Formula; Space group; System; Theory; Remark; Result
AgCaSr; C2/m; (001) surface plane, thickness t = 14.5 Å; r2SCAN+SOC; -; density of states within about 0.2 eV of the Fermi level 0.810 states/eV per atom
Ru3Rh2CoAl6; Immm; (001) surface, 12.5 Å film; r2SCAN; -; density of states within about 0.2 eV of the Fermi level 0.397 states/eV per atom
Ge₃NiPt₅; Amm2; -; TASK; -; density of states within about 0.2 eV of the Fermi level 0.243 states/eV per atom
TiWNi2Si2; P21/m; (010) surface, 3.6 Å film; r2SCAN; -; density of states within about 0.2 eV of the Fermi level 0.822 states/eV per atom
Nb2Mo3; P4/mmm; (110) surface, 9.0 Å film; r2SCAN+SOC; -; density of states within about 0.2 eV of the Fermi level 0.716 states/eV per atom
GaRh₂Sc₄; R-3m; (0001) surface plane, thickness t = 14.5 Å; LDA; -; density of states within about 0.2 eV of the Fermi level 0.675 states/eV per atom
InRh₂Y₂; Immm; -; r2SCAN+D3(BJ); -; density of states within about 0.2 eV of the Fermi level 0.573 states/eV per atom
AuC₂InTi₄; P-6m2; (11-20) surface plane, thickness t = 7.7 Å; WC; -; density of states within about 0.2 eV of the Fermi level 0.728 states/eV per atom
CoTa₅; Cmmm; (010) surface plane, thickness t = 13.3 Å; r2SCAN+rVV10; -; density of states within about 0.2 eV of the Fermi level 0.960 states/eV per atom
BaZnIn3; I4mm; (100) surface, 9.4 Å film; PBEsol+D3(BJ); -; density of states within about 0.2 eV of the Fermi level 0.653 states/eV per atom
Ca5PdAu4; P4/mmm; -; LDA; doubtful; density of states within about 0.2 eV of the Fermi level 0.602 states/eV per atom
Al₂CaPd₄Y; P-6m2; (11-20) surface plane, thickness t = 6.5 Å; HSE06; -; density of states within about 0.2 eV of the Fermi level 0.424 states/eV per atom
FePdPt₄; P4/mmm; (110) surface plane, thickness t = 5.8 Å; HISS; -; "density of states within about 0.2 eV of the Fermi level 0.426 states/eV per atom; spin polarisation near the Fermi level -15.11 %; largest spin moment on one atom 3.685 μB"
GaMg; Cmcm; (110) surface plane, thickness t = 11.0 Å; r2SCAN; doubtful; density of states within about 0.2 eV of the Fermi level 0.246 states/eV per atom
Rh₃Ru; I4/mmm; (100) surface plane, thickness t = 3.8 Å; r2SCAN+rVV10; -; density of states within about 0.2 eV of the Fermi level 1.818 states/eV per atom
BaCa₃Sr₂; P4/mmm; -; PBEsol; -; "density of states within about 0.2 eV of the Fermi level 1.451 states/eV per atom; shear modulus (Hill average) 5.48 GPa; Young's modulus (Hill average) 14.50 GPa; elastic constant C11 14.54 GPa; elastic constant C12 13.32 GPa; elastic constant C13 12.49 GPa"
FeCuAl; P4/nmm; (100) surface, 4.4 Å film; r2SCAN; -; "density of states within about 0.2 eV of the Fermi level 0.523 states/eV per atom; spin polarisation near the Fermi level -26.32 %; largest spin moment on one atom 3.042 μB"
Ca₂IrLa; Pnma; (010) surface plane, thickness t = 9.6 Å; HSE12s; -; density of states within about 0.2 eV of the Fermi level 0.744 states/eV per atom
Au2SnSb; R-3m; (11-20) surface, 14.2 Å film; HSE06; -; density of states within about 0.2 eV of the Fermi level 0.401 states/eV per atom
AlCo₂Ir; -; (110) slab, thickness ≈ 7 Å, Ga substituted for the outermost Al; r2SCAN; -; "density of states within about 0.2 eV of the Fermi level 0.717 states/eV per atom; spin polarisation near the Fermi level -39.89 %; largest spin moment on one atom 1.914 μB"
RhAuIn4; -; (101) film, about 7 Å thick ({111} on the underlying cubic axes); v2-sregTM; doubtful; density of states within about 0.2 eV of the Fermi level 0.507 states/eV per atom
GaIr₂SiY; P4/nmm; (100) surface plane, thickness t = 10.2 Å; HSE06; -; density of states within about 0.2 eV of the Fermi level 0.469 states/eV per atom
Pd₄PtRh; -; (001) slab, about 13 Å thick, orientation given in the ordered crystal's axes, with nickel in place of the outermost palladium; PBEsol; -; "density of states within about 0.2 eV of the Fermi level 1.783 states/eV per atom; spin polarisation near the Fermi level -19.79 %; largest spin moment on one atom 1.022 μB"
SrRuRhP2; I-4m2; (100) surface, 7.9 Å film; LDA; -; density of states within about 0.2 eV of the Fermi level 0.489 states/eV per atom